Formula, Space group, Method, Result
EuPbTe₂, P4/mmm, HSE06, calculated least direct gap 1.33 eV
InRhO3, Pnma, r2SCAN, gap slope with pressure 21.4 meV/GPa; calculated gap slope with log volume -4.35 eV; calculated least direct gap slope with log volume -4.35 eV; hydrostatic bulk modulus 203 GPa